Calculated properties

crystal, space group, case, method, remark, result
Nb + Xe system (two neutral atoms in free space), -, "lowest electronic state found, the interaction energy over the bare nuclei's repulsion", scalar-relativistic r2SCAN, not checked against measurements, screening function of the repulsive pair potential at 1.4 Å 0.00274; screening function of the repulsive pair potential at 1.5 Å 0.00203; screening function of the repulsive pair potential at 1.6 Å 0.00149; screening function of the repulsive pair potential at 1.8 Å 0.000789; screening function of the repulsive pair potential at 2 Å 0.000396; screening function of the repulsive pair potential at 2.2 Å 0.000182
bare (0001) face of ruthenium, -, "reaction [C4H7O]* + Hf(MeCp)2Me(OMe) → Me* + [C4H7O]Hf(MeCp)2(OMe)* (Hf(MeCp)2Me(OMe) = methoxo(methyl)bis(methylcyclopentadienyl)hafnium) at a full inhibitor layer of butanal (bound by butanal → C4H7O* + ½ H2; 3.8 per nm²), 1.57 nm² cell, gas at 10 Pa", transition-state theory on r2SCAN+rVV10, not checked against measurements; an unconfirmed saddle; with estimated vibrations, "Arrhenius activation energy at 250 °C, relative to the adsorbed state 1.36 eV; log10 of the prefactor of the reaction from the adsorbed state in s⁻¹ at 250 °C 10.5; log10 of the surface reaction rate constant relative to the adsorbed state, k in s⁻¹, T = 250 °C -2.6; log10 of the forward rate per site in s⁻¹ at 250 °C, ignoring the reverse reaction -10.2"
polar orthorhombic (Pca21) ZrO₂ with Sr on 3.12% of the cation sites and compensating vacancies on 1.56% of the O sites, -, "stress-free, one quasi-random Zr31SrO63 cell, uniform polarization reversal with oxygen crossing the cation planes, through Pbcm", r2SCAN+rVV10, -, anion switching displacement relative to the cations (mean) 0.694 Å; mean effective charge of an anion over its switching displacement -2.01 e
single hafnium solute atom on a substitutional site 1.5 Å below the (100) surface of tungsten, -, -, rev-vdW-DF2, this method missed its lab check on pure metals, "ΔE_sub (Hf from Hf(s), W to W(s)) 0.09 eV; solute segregation energy (zero at the corresponding site 4.6 Å deep, negative where this site is more stable) -0.07 eV"
the aqueous equilibrium [Ni(H2O)6]²⁺ + C5HF6O2⁻ ⇌ [Ni(C5HF6O2)(H2O)4]⁺ + 2 H2O, -, "ligand, in any protonation state: hexafluoroacetylacetonate", r2SCAN-D4/SMD//B3LYP-D4 with no outer waters, the same calculation in ωB97M-V/SMD missed its lab check; the method's mean absolute error on like measurements is 8.8 log units, log K for binding at 25 °C 8.9
the reaction IrF6(g) + 3 HCHO(g) → Ir(s) + 3 CO(g) + 6 HF(g), -, -, optB88-vdW//rev-vdW-DF2, "this method missed its lab check, putting depositions too far uphill", "ΔEel for the reaction -4.49 eV; free energy of reaction, ΔGr, at 200 °C and a partial pressure of 1 bar for each gas -7.99 eV; free energy of reaction, ΔGr, at 300 °C and a partial pressure of 1 bar for each gas -8.69 eV; free energy of reaction, ΔGr, at 400 °C and a partial pressure of 1 bar for each gas -9.39 eV"
a-Si₃N₄ slab terminated by NH₂ (4.3 nm⁻²) and NH (4.3 nm⁻²), -, "reaction Mo(CO)6 → Mo(CO)5* + CO at a full inhibitor layer of HCOOH (bound by HCOOH + NH2* → CHO2* + NH3; 4.3 per nm²), 1.16 nm² cell, gas at 10 Pa", transition-state theory on r2SCAN+rVV10, not checked against measurements; an unconfirmed saddle; its edge-sharing tetrahedra may be unusually reactive; one patch of a glass that a learned potential made; the slab has a lower form; with estimated vibrations, "log10 of the prefactor of the reaction from the adsorbed state in s⁻¹ at 250 °C 12.5; log10 of the surface reaction rate constant relative to the adsorbed state, k in s⁻¹, T = 250 °C -0.4"
3C-SiC, No. 216, "oxygen-vacancy pair (O_C–V_Si), 3C polytype, charge +1, spin 3/2, about C3v symmetry, nucleus: O with 3 Si at 1.84 to 1.85 Å, part of the defect, 3.5 Å from the atom with the most spin", DD-PBE0 on HSE06 geometries, a state with opposed spins is lower; not HSE06's ground state, "isotropic hyperfine parameter a for ¹⁷O -1.98 MHz; axial component of the ¹⁷O hyperfine tensor, (A∥ − A_iso)/2 -0.76 MHz; quadrupolar coupling constant χ of oxygen-17 6.46 MHz; Voronoi atomic spin population ρ 0.024 electrons"
ring cleavage of surface-bound cyclo[CCCCCH(O)CH] to give the open-chain species CCHCH(O)CCC* on Mo(110), -, -, r2SCAN+rVV10//rev-vdW-DF2, the same calculation in rev-vdW-DF2 missed its lab check, activation energy (Ea) relative to the adsorbed reactant state 0.44 eV
clean Si(001)-(2×1) surface, -, "band of the Si-H stretch of SiH bonded to C and two Cl (one mode per cell) at the reacting site after the step SiH2Cl2(g) → SiHCl2* + H* (at the two atoms of one dimer (bare Si and bare C)), 2.4 nm² cell", r2SCAN+rVV10, the product may have lower forms, harm. freq. 2216 cm-1; anharmonic frequency (Morse estimate) 2136 cm-1; harmonic wavenumber ν̃ of the deuterated analogue (D instead of H) 1594 cm-1
amorphous In-Ga-Zn oxide (In:Ga:Zn = 1:1:2), -, "In atom (neighbours O at 2.02, 2.06 and 2.06 Å; H at 1.79 Å; nearest metal Ga at 3.16 Å; 1.79 Å from the defect) at an O vacancy holding two H (charge 0; as two H on metals; the missing O was bonded to 1 In, 1 Ga and 2 Zn; nearest metals In at 1.9 Å, Zn at 2.4 Å, Zn at 2.4 Å, Ga at 2.7 Å and Zn at 3.4 Å)", r2SCAN ΔSCF, not checked against measurements; a learned potential made the glass; includes a lasting rearrangement of the glass, In 3d core-level shift (CLS) from the mean In binding energy in the pristine film 0.59 eV
"Cl-adsorbed Al(100) (θ = 18.9 Cl/nm², initially adsorbate-free surface)", -, 1.27 nm² cell, r2SCAN+rVV10, "a rebuilt layer, which a real surface needn't reach", "Q_Bader (mean, before modification) of surface Al that ends up bonded to 1 added Cl 0.00 e; mean Bader charge of surface Al bonded to 1 added Cl, after modification 0.45 e; avg. Al-Al back bond length, surface before modification, intact bonds, surface Al with 1 added Cl 2.846 Å; ⟨d(Al–Al)⟩ of the intact back bonds after modification for surface Al bonded to 1 of the added Cl atoms 2.841 Å"
the gas-phase dissociation InMe2Et → InMeEt + CH3, -, -, ωB97M-V//ωB97X-D3(BJ), not checked against measurements, bond dissociation energy at 0 K 2.72 eV
reaction Ta(CH3O)5(g) + 2 SiH4(g) → TaSi2(s) + 5 CO(g) + 23/2 H2(g), -, -, RPBE//rev-vdW-DF2, "this method missed its lab check, putting depositions too far uphill", "ΔEel for the reaction 8.99 eV; free energy of reaction, ΔGr, at 200 °C and a partial pressure of 1 bar for each gas -1.05 eV; free energy of reaction, ΔGr, at 300 °C and a partial pressure of 1 bar for each gas -2.73 eV; free energy of reaction, ΔGr, at 400 °C and a partial pressure of 1 bar for each gas -4.43 eV"
"hydroxylated hexagonal La2O3(0001), with 10.0 OH per nm²", -, "surface O atom (bonded to 3 La, and to Hf of the adsorbate; 0.9 Å below the adsorbate-free surface's top heavy atom) beside the adsorbed product of the step O-H* + HfCl4 → O-HfCl3* + HCl, coverage 0.83 per nm²", PBEsol ΔSCF on r2SCAN+rVV10 geometries, "its lab check passed, but had no case like this; one of several forms of this termination; the surface is metastable, as it has a lower form; the product may have lower forms; a little less sure, as it converged slowly", O 1s XPS binding energy referred to the vacuum level of the surface before adsorption and calibrated to a single measured peak 533.26 eV
Rh, No. 225, "ledge along [010] on the (100)-oriented surface, unreconstructed, one layer high, from the vicinal (301) surface with terraces 5.7 Å wide", PBEsol, such dipoles came out smaller than the few measured ones, electric dipole moment of one repeat length of step (positive for work function change ΔΦ < 0) 0.235 D
gaseous SeCl2, -, name: selenium dichloride, CCSD(T)//ωB97X-D3(BJ), -, electron affinity (adiabatic) 2.37 eV
"O vacancy near the interface between monoclinic HfO₂(001) and amorphous SiO₂, HfO₂ on top", -, "0.7 Å into the monoclinic HfO2 from interface 1, total charge +1, reaction: H in the O vacancy → the vacancy + H on a nearby anion", r2SCAN, one path at one site in one model; the end is hardly a minimum; only H's modes are counted; not checked against measurements, "change in forward barrier height due to zero-point energy, for hydrogen 0.049 eV; zero-point correction to the forward migration or reaction barrier for ²H 0.035 eV; ZPE(transition state) − ZPE(final state) for hydrogen -0.044 eV; zero-point energy correction to the reverse barrier for deuterium -0.031 eV; ZPE correction to the reaction energy (H) 0.093 eV; ZPE(final state) − ZPE(initial state), D isotope 0.066 eV"
a-In-Ga-O (cation ratio In:Ga = 1:5), -, "O atom (bonded to 1 In and 2 Ga; 2.77 Å from the defect) at an O vacancy holding one H (charge -1; as H on metal; the missing O was bonded to 1 In and 3 Ga; nearest metals Ga at 1.5 Å, Ga at 2.1 Å, Ga at 2.1 Å, In at 2.3 Å and In at 3.5 Å)", LAK on r2SCAN geometries, "such values missed their lab check; a learned potential made the glass; metals trap two of the electrons, and in HSE06 such forms are almost never as stable as charge +1", ¹⁷O quadrupole coupling constant (C_Q) 4.72 MHz
baddeleyite (ZrO₂), -, "nitrogen dopant on an oxygen site (N_O), charge +2, spin 1/2, on the O site with 3 Zr at a mean 2.09 Å, about C1 symmetry, nucleus: Zr with 6 O at 2.06 to 2.27 Å and 1 N at 2.26 Å, 2.26 Å from the atom with the most spin", PBEsol on HSE06 geometries, -, CQ(⁹¹Zr) 20.6 MHz; Voronoi atomic spin population ρ -0.003 electrons
a-InGaZnO (In:Ga:Zn = 2:1:1), -, "18 Zn atoms, defect-free, quenched sample 3", r2SCAN, not checked against measurements; a learned potential made the glass, initial-state σ(ΔEB) of Zn 1s across atoms 0.24 eV; lowest initial-state Zn 1s BE shift relative to the site average -0.46 eV; highest Zn 1s binding energy shift from the atoms' average in the initial-state approximation 0.51 eV
amorphous SiO2 with 4.1 OH per nm², -, "reaction O-[C4H12NSi]* + AlMe2(OiPr) → O-AlMe(OiPr)* + [C4H12NSi]Me (AlMe2(OiPr) = isopropoxodimethylaluminium) at a full inhibitor layer of bis(dimethylamino)dimethylsilane (bound by SiMe2(NMe2)2 + H* → SiC4H12N* + C2H7N; 2.1 per nm²), 1.45 nm² cell", r2SCAN+rVV10, one patch of a glass that a learned potential made; the slab has a lower form, r‡(Si–C) for the reacting atoms 2.00 Å; r‡(Al–O) for the reacting atoms 2.40 Å; r‡(Si–O) for the reacting atoms 1.86 Å; r‡(Al–C) for the reacting atoms 2.28 Å
interstitial H near the interface of SiO₂ on Si₀.₇₅Ge₀.₂₅(110) strained to Si, -, "0.6 Å into the Si0.75Ge0.25 from interface 2, bonded to 2 Si at charge +1, bonded to 1 Si at charge -1", HSE06, one site in one model; this method missed its lab check; includes rebonding, mass-weighted displacement ΔQ between charge states +1 and -1 5.8 amu^½ Å
the reaction AlH2(N(CH3)2)* → AlH(N(CH3)2)* + H* on Al/Ni-terminated NiAl(110), -, -, rev-vdW-DF2, -, "Al-H separation at the saddle point for the dissociating bond 2.53 Å; magnitude of the imaginary vibrational wavenumber at the saddle point, slab kept rigid 447 cm-1; total net Bader charge of the adsorbed species in the TS geometry -0.04 e; zero-point energy contribution to the forward activation barrier -0.07 eV"